Calculated properties

Q: What does r2SCAN give for tetragonal Ag2Fe2Rh8AlGa3 [I4/mmm] (remark: doubtful: it includes the strain energy of another functional's geometry)?
A: The mixing energy relative to AgFeRh4Al2 and AgFeRh4Ga2 in the P4/mmm structure is -4.774 meV atom⁻¹.

Task: estimate the MS1 result for tetragonal AgFeRh4AlGa [I-4m2] (remark: doubtful: it includes the strain energy of another functional's geometry).
Answer: mixing energy relative to AgFeRh4Al2 and AgFeRh4Ga2 in the P4/mmm structure -1.184 meV atom⁻¹